{"compound": "a-SiO₂ slab with 4.1 surface OH per nm²", "system": "reaction O-H* + Ru(dmpd)2 → O-Ru(dmpd)* + Hdmpd (Ru(dmpd)2 = bis(2,4-dimethylpentadienyl)ruthenium) at a full inhibitor layer of (dimethylamino)trimethylsilane (bound by SiMe3(NMe2) + H* → SiC3H9* + C2H7N; 2.8 per nm²), less one molecule per cell,, 1.45 nm² cell", "method": "r2SCAN+rVV10", "remark": "one patch of a glass that a learned potential made; the slab has a lower form", "Bader charge of the reacting O atom at the transition state [e]": -1.55, "Bader charge of the reacting H atom at the transition state [e]": 0.13, "Bader charge of the reacting Ru atom at the transition state [e]": 0.85, "Bader charge of the reacting C atom at the transition state [e]": -0.05}